- otherwise clean Si(001)-2×1, with its top layer of Ge, band of the bend of SiH bonded to two Ge and Si (one mode per cell) at the reacting site after the step SiH2* → SiH* + H* (bridging neighbouring atoms of two dimers in one row (Ge and Ge)), 2.4 nm² cell: rev-vdW-DF2 (remark: the product may have lower forms) harmonic vibrational frequency 579 cm⁻¹
- zinc-blende GaP [F-43m, #216], silicon incorporated on the gallium sublattice adjacent to silicon incorporated on the gallium sublattice, charge +1, C2v symmetry, local vibrational mode: the highest of 6, shared by the defect's Si and Si: PBEsol at r²SCAN's lattice vibrational wavenumber in the harmonic approximation using a cell with 64 sites and a single k point 433 cm⁻¹
- cubic Sc2O3 [Ia-3, #206], hydrogen in an interstitial position adjacent to zirconium incorporated on the scandium sublattice, charge 0, C1 symmetry, local vibrational mode: the 2nd highest of 3: HSE06 at r²SCAN's lattice vibrational wavenumber in the harmonic approximation using a cell with 80 sites and a single k point 1331 cm⁻¹
- OH-terminated α-cristobalite SiO2(101) with 4.9 single Si-OH groups per nm², band of the C-C stretch of CH bonded to two C and Ru (mixed with the bend of CH bonded to two C and Ru; the higher in wavenumber of 2 such; 2 modes per cell) at the reacting site before the step O-Ru(C5H5)(CO)2* + H2O → O-Ru(OH)(CO)2* + CpH (earlier: RuCpEt(CO)2 binds at O-H and loses Et as C2H6), 1.6 nm² supercell: rev-vdW-DF2 (remark: such values missed their lab check in r2SCAN+rVV10) intensity-weighted ⟨ν̃_harm⟩ 1346 cm⁻¹
- wurtzite GaN [P63mc, #186], gallium-site vacancy adjacent to phosphorus incorporated on the nitrogen sublattice, charge -3, Cs symmetry, local vibrational mode: the highest of 3, in a phonon gap: PBEsol at r²SCAN's lattice (remark: its lab check passed, but had no case like this) harmonic frequency 409 cm⁻¹
- hydroxylated monoclinic HfO2(001), with 7.6 bridging OH per nm², band of the antisymmetric Hf-O stretch of O bonded to three Hf (mixed with the skeletal bend at Hf bonded to Cl and four O; Hf-O stretch of O bonded to two Hf; the 2nd highest in wavenumber of 3 such; one mode per cell) at the reacting site after the step O-H* + (O)2HfCl2* → (O)3HfCl* + HCl (earlier: HfCl4 binds at O-H and loses Cl as HCl, then the grafted group loses Cl as HCl to another O-H; one surface proton had also moved), 1.1 nm² cell: r²SCAN+rVV10 (remark: such values missed their lab check in r2SCAN+rVV10; the product may have lower forms; less sure, as it couples to atoms that were held) harmonic vibrational frequency 677 cm⁻¹, harmonic frequency ω of the deuterated analog (D for H) 677 cm⁻¹
- hydroxylated α-Al2O3(0001) surface with 15.3 bridging OH groups per nm², band of the rock of CH3 bonded to Al (mixed with the bend of OH bonded to two Al; antisymmetric Al-C stretch of CH3 bonded to Al; the 3rd highest in wavenumber of 3 such; 7 modes per cell) at the reacting site after the step O-SiMe3* + Al2Me6 → O-Al2Me5* + SiMe4 (earlier: SiMe3(NMe2) binds at O-H and loses NMe2 as HNMe2), 1.4 nm² supercell: rev-vdW-DF2 (remark: such values missed their lab check in r2SCAN+rVV10; the product may have lower forms; less sure, as it couples to atoms that were held) intensity-weighted ⟨ν̃_harm⟩ 622 cm⁻¹
- clean Ru(0001), band of the antisymmetric deformation of CH3 bonded to three Ru (2 modes per cell) at the reacting site after the step SiMe3* → SiMe2* + Me* (earlier: SiMe3(NMe2) dissociates at its bond to NMe2), 1.0 nm² supercell: r²SCAN+rVV10 (remark: such values missed their lab check in r2SCAN+rVV10; the product may have lower forms) intensity-weighted ⟨ν̃_harm⟩ 1317 cm⁻¹, harmonic frequency ω of the deuterated analog (D for H) 955 cm⁻¹
- wurtzite ZnO [P63mc, #186], sodium incorporated on the zinc sublattice adjacent to nitrogen incorporated on the oxygen sublattice, charge +2, C1 symmetry, local vibrational mode: the highest of 2, mainly a stretch of O-N: r2SCAN (remark: its lab check passed, but had no case like this) harmonic frequency 1440 cm⁻¹, localised-mode wavenumber in the harmonic approximation for ¹⁵N rather than ¹⁴N on the defect's N site 1414 cm⁻¹, harmonic vibrational frequency with ¹⁸O substituted for ¹⁶O at an O site 1.26 Å from the defect N atom 1403 cm⁻¹
- alpha-SnO [P4/nmm, #129], nitrogen incorporated on the oxygen sublattice adjacent to fluorine incorporated on the oxygen sublattice, charge 0, C2 symmetry, local vibrational mode: the only one: r2SCAN (remark: its lab check passed, but had no case like this) harmonic frequency 581 cm⁻¹, vibrational wavenumber in the harmonic approximation using a cell with 72 sites and a single k point 574 cm⁻¹, localised-mode wavenumber in the harmonic approximation for ¹⁵N rather than ¹⁴N on the defect's N site 568 cm⁻¹
- clean Ta(110), band of the bend of CH bonded to two C and two Ta (mixed with the C-C stretch of CH bonded to two C and two Ta; the 7th highest in wavenumber of 9 such; one mode per cell) at the reacting site after the step RuCp2 → Ru(C5H5)* + C5H5*, 1.2 nm² supercell: r²SCAN+rVV10 (remark: such values missed their lab check in r2SCAN+rVV10; the product may have lower forms) harmonic vibrational frequency 823 cm⁻¹
- H-terminated 4H-SiC(0001) (one H per surface Si atom), band of the rock of CH3 bonded to N (mixed with the antisymmetric N-C stretch of CH3 bonded to N; the 2nd highest in wavenumber of 3 such; 4 modes per cell) at the reacting site after the step Si-H* + Hf(NMe2)4 → Si-Hf(NMe2)3* + HNMe2, 1.0 nm² supercell: r²SCAN+rVV10 (remark: the product may have lower forms) intensity-weighted ⟨ν̃_harm⟩ 1141 cm⁻¹, harmonic frequency ω of the deuterated analog (D for H) 947 cm⁻¹
- monoclinic ZrO2 [P21/c, #14], strontium incorporated on the zirconium sublattice adjacent to silicon incorporated on the zirconium sublattice, charge -2, C1 symmetry, local vibrational mode: the 3rd highest of 3, mainly a stretch of O-Si: HSE06 at r²SCAN's lattice (remark: its lab check passed, but had no case like this; the structure may be metastable in r2SCAN) harmonic frequency 877 cm⁻¹
- clean W(110), band of the antisymmetric deformation of CH3 bonded to Si and W (mixed with the umbrella of CH3 bonded to N; the higher in wavenumber of 2 such; 2 modes per cell) at the reacting site after the step SiMe3(NMe2) → SiMe3* + NMe2*, 1.1 nm² supercell: PBEsol (remark: such values missed their lab check in r2SCAN+rVV10; the product may have lower forms) intensity-weighted ⟨ν̃_harm⟩ 1412 cm⁻¹
- bare Rh(111), band of the symmetric C-H stretch of CH3 bonded to In (2 modes per cell) at the reacting site after the step InMe3 → InMe2* + Me*, 1.0 nm² cell: rev-vdW-DF2 (remark: such values missed their lab check in r2SCAN+rVV10; the product may have lower forms) intensity-weighted ⟨ν̃_harm⟩ 2940 cm⁻¹
- β-Si3N4(0001) with 6.0 NH2/nm² and 6.0 NH/nm², band of the skeletal bend at C bonded to three C and Ru (the higher in wavenumber of 2 such; one mode per cell) at the reacting site after the step N-H* + Ru(EtCp)(dmpd) → N-Ru(EtCp)* + Hdmpd (dmpd = 2,4-dimethylpentadienyl), 1.5 nm² supercell: r²SCAN+rVV10 (remark: such values missed their lab check in r2SCAN+rVV10; the product may have lower forms) harmonic vibrational frequency 644 cm⁻¹